compound, system, functional, remark, thermochemical threshold energy at 0 K [eV]
dissociative electron capture by Mg(CF3)2 in the gas phase giving Mg(CF3) + CF3⁻, -, ωB97M-V//ωB97X-D3(BJ), not checked against measurements, 1.04
gas-phase EI fragmentation SnH2I + e⁻ → [SnHI]⁺ + H + 2e⁻, -, PBE0-D3(BJ)//ωB97X-D3(BJ), not checked against measurements, 10.20
the gas-phase ion-pair formation e⁻ + MgF(OH) → Mg(OH)⁺ + F⁻ + e⁻, -, ωB97M-V//ωB97X-D3(BJ), not checked against measurements, 10.06
gas-phase ion-pair formation e⁻ + SiCpMe2 → SiMe2⁺ + Cp⁻ + e⁻, -, ωB97M-V//ωB97X-D3(BJ), not checked against measurements, 7.82
the gas-phase dissociative electron attachment e⁻ + SeOBr → SeBr + O⁻, -, B2GP-PLYP-D3(BJ)//ωB97X-D3(BJ), not checked against measurements, 2.41
gas-phase dissociative electron attachment e⁻ + MoOCl(NMe2) → MoCl(NMe2)⁻ + O, -, B2GP-PLYP-D3(BJ)//ωB97X-D3(BJ), not checked against measurements; a ground state's spin is unsure, 5.75
gas-phase dissociative electron attachment e⁻ + ZnCpCl → ZnCl⁻ + Cp, -, B2GP-PLYP-D3(BJ)//ωB97X-D3(BJ), not checked against measurements, 0.82
the gas-phase dissociative ionization e⁻ + CF2=CH → CF2⁺ + CH + 2 e⁻, "parent molecule: 2,2-difluorovinyl radical", CCSD(T)//ωB97X-D3(BJ), not checked against measurements, 16.19